Crystal; System; Functional; Remark; Segregation energy from a substitutional site in bulk NiSi (negative if bound) (most stable site) [eV]
S_Ni at the (110) twin boundary of MnP-type NiSi; one solute atom per 0.68 nm²; PBEsol; not checked against measurements; -0.62